formula; space group; functional; remark; magnetic moment per atom [Bohr magnetons per atom]; measured
RhSi2Y2; C2/m, #12; r²SCAN; -; 0.1; -
BaMg3SiN4; Cm; r²SCANh; -; 0.0; -
In2SnTe; I-42d, #122; r²SCAN+rVV10; -; 0.0; -
Heusler Au2HfIn; -; PBEsol; -; 0.0; -
Mg2MnO6Sn; R3, #146; r²SCAN; -; 0.0; -
La4N2O; R-3m, #166; rev-vdW-DF2; -; 0.0; -
C3HfZr2; Immm, #71; r²SCAN; -; 0.0; -
F6GaTi; P-1, #2; r²SCAN+U; the magnetic order is undecided; 0.1; -
Heusler AlCu2Ti; -; r²SCAN; -; 0.0; -
Fe3Pt; P63/mmc; r²SCAN; -; 2.4; Fe3Pt (Cu3Au (L1_2) type, ordered, Pm-3m): saturation moment per atom 2.2 μB (extrapolated to 0 K, magnetization)
β-CoCsO2; -; r²SCAN+U; -; 0.0; -
Ga2SnTe; I-42d, #122; HSE06+D3; -; 0.0; -